Computed values

Crystal & Symmetry & Case & Method & Remark & Result \\
\hline
TlLuSeTe & No. 160 & - & MACE-MPA-0 (machine-learned potential) & - & volume per atom 31.5 Å3/atom \\
α-cristobalite silicon dioxide & - & - & r2SCAN & doubtful: it includes the strain energy of another functional's geometry & E − E_anatase -198.7 meV/atom \\
SrPd₂Sb₂ (strontium palladium antimonide) & No. 139 & keeping the SrPd₂Ge₂ lattice & r2SCAN & - & mean NN distance 2.703 angstrom; mean distance between the antimony site and the 5 closest atoms 2.555 angstrom \\
ordered Sn₀.₂₅Si₀.₇₅O₂ & No. 5 & - & rigid-ion Morse (force field) & without LO-TO splitting & ω_max(Γ) 1057 1/cm \\
CsCl-type rubidium bromide & No. 221 & - & PW91 & - & electron band mass 0.31 m0 \\
GaBPSb & No. 160 & - & PET-OMAD-S (machine-learned potential) & - & elastic stiffness c44 44.25 GPa; Poisson's ratio νH in the Hill approximation 0.243; hardness (Vickers, empirical estimate) 8.111 GPa; longitudinal sound speed in the polycrystalline material 5.554 km/s; transverse acoustic velocity vT in polycrystalline form 3.236 km/s; Debye temperature from elastic wave velocities 401.4 K \\
FeMn₂CSn & No. 123 & - & SevenNet-0 (machine-learned potential) & - & elastic stiffness c44 34.71 GPa \\
moschelite (HgI) & I4/mmm & - & LDA (VWN) & - & electron band mass 0.19 m0 \\
ScNbAs2 & P-6m2 & at 5 GPa & PBEsol & - & calculated bandgap 0.00 eV \\
cubic perovskite barium tin oxide & - & [111] axis strained uniaxially by +0.5% & PBEsol & - & strain energy 0.207 meV/atom; σ (uniaxial, tension positive) 1.137 GPa \\
ordered BaZr₀.₅Ti₀.₅O₃ & No. 38 & [100] axis strained uniaxially by -0.5% & PBE & - & hole effective mass (harmonic mean over directions) 1.354 m0; strain energy 0.263 meV/atom; σ (uniaxial, tension positive) -1.055 GPa \\
Ga₂NP & No. 115 & - & WC & - & calculated bandgap 0.00 eV \\